Computed values

With PET-OMat-S (machine-learned potential), we obtain for Hg₂Cd₃S₄Se (R3m) (+3% (0001) biaxial strain, out-of-plane dimension fixed) a strain energy per atom of 16.37 meV/atom and an average in-plane stress (tensile positive) of 3.009 GPa.

With MS1, we obtain for CuPdAu7 (P312) an atomic volume of 16.1 Å^3/atom.

Calculations on Mg3InGe8 (R-3m) with vdW-DF2 yield a formation enthalpy of 0.04 eV/atom.

Calculations on Ti6HfNb2In3 (Cmmm) with HISS yield an atomic volume of 18.5 Å^3/atom.

With PET-OMat-S (machine-learned potential), we obtain for europium disilicide (I4/mmm) (remark: without LO-TO splitting) a highest-frequency Γ mode without LO–TO splitting of 453 cm-1.

With PET-OMAD-S (machine-learned potential), we obtain for Mg₂Hg₄SeS₅ (Cm) an atomic volume of 24.8 Å^3/atom.

Calculations on BaZn2SiGe (Imm2) with MS2 yield a computed E_g of 0.00 eV.

Calculations on AlBr2 (C2/m) with HSE06+D3 (remark: without LO-TO splitting) yield a highest-frequency Γ mode without LO–TO splitting of 482 cm-1.

With PBEsol, we obtain for MgSnSiO5 (Cc) a θ_D from elastic constants of 561.0 K.

With HSE06, we obtain for Y₆Al₂O (Fm3̄m) (remark: doubtful: it includes the strain energy of another functional's geometry) a formation enthalpy of -0.85 eV/atom.

With mBEEF, we obtain for TiAg₃Se₄ (P4̄3m) an electronic density of states near the Fermi level (within about 0.2 eV) of 0.639 states/eV per atom.

Calculations on MnFePtGa (F4̄3m) with TM yield a formation enthalpy of -0.34 eV/atom.